First-principles data

## InAu3Se2 [Pmma]
r2SCAN+D3(BJ) results
remark: doubtful: the average over energy may be far from the value at the Fermi level itself, and can even change the other way
density of electronic states g(E) within roughly 0.4 eV on either side of the Fermi level: 0.244 states/eV per atom

## Sr2PdAu3Ge4 [Ibam], Ibam order with 50% unlike pairs
DFT-r2SCAN results
density of electronic states g(E) within roughly 0.4 eV on either side of the Fermi level: 0.372 states/eV per atom
relative energy vs. C222 ordering: 0.030 meV atom⁻¹

## MnPtSe2 [P-3m1]
LDA (VWN) results
density of electronic states g(E) within roughly 0.4 eV on either side of the Fermi level: 0.697 states/eV per atom
largest on-site spin moment: 3.599 μB

## TaNbW2S8 [P1]
vdW-DF2 results
remark: doubtful: the average over energy may be far from the value at the Fermi level itself, and can even change the other way
density of electronic states g(E) within roughly 0.4 eV on either side of the Fermi level: 0.413 states/eV per atom

## Hf4CN3 [C2/m], C2/m order with 38% unlike pairs
DFT-r2SCAN results
density of electronic states g(E) within roughly 0.4 eV on either side of the Fermi level: 0.242 states/eV per atom
energy measured from that of the C2/m ordering with an unlike-pair fraction of 46%: 8.177 meV atom⁻¹

## LiAgC12 [P6/mmm], on the lattice of LiZnC12
DFT-PBE results
density of electronic states g(E) within roughly 0.4 eV on either side of the Fermi level: 0.184 states/eV per atom

## Sn3Si3C4Ge2 [P3m1], at 20 GPa
rSCAN results
density of electronic states g(E) within roughly 0.4 eV on either side of the Fermi level: 0.137 states/eV per atom

## TaMo3As4 [P-6m2]
DFT-PBE results
density of electronic states g(E) within roughly 0.4 eV on either side of the Fermi level: 0.445 states/eV per atom
relative energy vs. Pmm2 ordering: -11.51 meV atom⁻¹

## FePt3Ni2 [P2/m]
DFT-PBEsol results
density of electronic states g(E) within roughly 0.4 eV on either side of the Fermi level: 1.223 states/eV per atom
spin polarisation near the Fermi level: -31.17 %
largest on-site spin moment: 2.911 μB

## CoAl3 [P42/mnm]
DFT-PBEsol results
density of electronic states g(E) within roughly 0.4 eV on either side of the Fermi level: 0.315 states/eV per atom

## Sr3ZrTiRuO9 [P3m1]
DFT-PBEsol results
remark: doubtful: the average over energy may be far from the value at the Fermi level itself, and can even change the other way
density of electronic states g(E) within roughly 0.4 eV on either side of the Fermi level: 0.209 states/eV per atom
spin polarisation near the Fermi level: -54.70 %

## klockmannite CuSe, +1.2% biaxial strain in the (0001) plane
DFT (LDA) results
density of electronic states g(E) within roughly 0.4 eV on either side of the Fermi level: 0.335 states/eV per atom
energy difference ΔE with respect to the unstrained lattice: 3.755 meV atom⁻¹
average in-plane stress (tensile positive): 2.630 GPa